- NaLaTa2O6 (space group P4/mmm): GGA-PBEsol a-axis length 4.004 Å, c 7.970 Å, density ρ 8.053 g/cm³, mean nearest-neighbour distance 2.153 Å, shortest Na–neighbor distance in the first coordination shell 2.832 Å, maximum distance from Na to its first-shell neighbors 2.905 Å